Formula, Symmetry, Case, Theory, Remark, Result, measured
Al₃In₂BN₆, "Cm, monoclinic", -, r2SCAN, doubtful, hole effective mass (harmonic mean over directions) 1.042 m_0, -
R-phase FeBiO₃, -, +2.4% biaxial strain in the (0001) plane, PBEsol, doubtful, hole effective mass (harmonic mean over directions) 3.709 m_0; energy difference ΔE with respect to the unstrained lattice 12.43 meV per atom, -
ZnCd₃MgTe₅, "Cm, monoclinic", +1% biaxial strain in the (001) plane, PBEsol, -, hole effective mass (harmonic mean over directions) 0.204 m_0; energy difference ΔE with respect to the unstrained lattice 0.974 meV per atom; mean in-plane stress σ_∥ (positive = tensile) 0.530 GPa, -
GaBiAu₂O₄, "P3̄m1, trigonal", -, r2SCAN, -, hole effective mass (harmonic mean over directions) 0.511 m_0, -
GaIn₄AlTe₃Se₃, -, "two-dimensional structure, +0.75% biaxial strain in its plane", r2SCAN, -, hole effective mass (harmonic mean over directions) 2.450 m_0; energy difference ΔE with respect to the unstrained lattice 0.879 meV per atom; average in-plane stress (tensile positive) 0.539 N/m, -
HgCsSbSe₃, "Cmc2₁, orthorhombic", +2% biaxial strain in the (100) plane, LDA, -, hole effective mass (harmonic mean over directions) 0.582 m_0; energy difference ΔE with respect to the unstrained lattice 2.768 meV per atom; mean in-plane stress σ_∥ (positive = tensile) 0.747 GPa, -
wurtzite AlAs, P63mc, on the lattice of GaAs, r2SCAN, -, hole effective mass (harmonic mean over directions) 0.329 m_0; G_VRH 44.10 GPa; E_Hill 111.3 GPa; elastic stiffness c11 143.4 GPa; elastic stiffness c12 53.19 GPa, "unstrained AlAs (F-43m): shear modulus 42.4 GPa, Young's modulus 116 GPa"
8H-SiC, "P6₃mc, hexagonal", -, r2SCAN, -, hole effective mass (harmonic mean over directions) 0.594 m_0, "SiC (4H, P63mc): hole mass 1 m_e (density-of-states)"
AlSc₂YN₄, "Pm, monoclinic", -, PBEsol, -, hole effective mass (harmonic mean over directions) 0.515 m_0, -
Al₂MgS₂Se₂, "C2, monoclinic", -, PBEsol, -, hole effective mass (harmonic mean over directions) 1.157 m_0, -
ScLaSi₂O₇, "C2, monoclinic", -, revPBE, doubtful, hole effective mass (harmonic mean over directions) 2.024 m_0, -
Si2GeO6, C222, +1% biaxial strain in the (001) plane, PBEsol, doubtful, hole effective mass (harmonic mean over directions) 2.634 m_0, -
GaAl₂In₃Se₆, -, "two-dimensional structure, on the lattice of In3Al2GaS6", PBEsol, doubtful, hole effective mass (harmonic mean over directions) 0.263 m_0, -
Ti₂SnSrO₆, "P4/mmm, tetragonal", at 4 GPa, PBE, doubtful, hole effective mass (harmonic mean over directions) 0.820 m_0, -
MgGeP2, I-42d, -, LDA, -, hole effective mass (harmonic mean over directions) 0.237 m_0, -
K2NiF4-type ZrSr₂O₄, -, +0.8% biaxial strain in the (001) plane, RPBE, -, hole effective mass (harmonic mean over directions) 1.567 m_0; energy difference ΔE with respect to the unstrained lattice 1.134 meV per atom; mean in-plane stress σ_∥ (positive = tensile) 1.641 GPa, -